crystal  symmetry  functional  result
Pu₃ScK₄Te₈  R3̄m  r2SCAN+rVV10  enthalpy of formation -1.5 eV atom⁻¹
Pt₃MgCa₂Si₄  P4̄m2  r²SCAN  width of the photon-energy range with hyperbolic dispersion 0.00 eV; average interband dielectric loss factor ε″ over the 800–2500 nm band 29
ScCoAl3  Pnma  r²SCAN  enthalpy of formation -0.5 eV atom⁻¹
PtZrMg₂  Cmcm  r²SCAN  L* (CIELAB colour) 75; color coordinate a* 3; color parameter b* 0.00; C* value in CIELAB color space 3
C₁₃H₁₁BrO₂S  P1̄  r2SCAN+rVV10  Br quadrupolar coupling magnitude 548 MHz; position of the highest-frequency peak in the bromine NQR spectrum 275 MHz
PON₃F₂  P1̄  HSE  computed Eg^dir 6.41 eV; computed band gap including spin-orbit coupling 6.38 eV
NaPr₂S₂O₈F₃  C2/c  r²SCAN  shortest S–O distance 1.47 Å; shortest Na–F distance 2.31 Å; shortest Pr–F distance 2.36 Å
Ir2InB2  Fddd  r²SCAN  unscreened Drude ħω_p 3.58 eV; lowest principal unscreened plasma frequency 3.17 eV; lowest volume plasmon energy Ep 19.41 eV; solar absorptance of an opaque sample 57 %; fraction of daylight transmitted by a 10-nm-thick film 34 %; width of the photon-energy range with hyperbolic dispersion 0.00 eV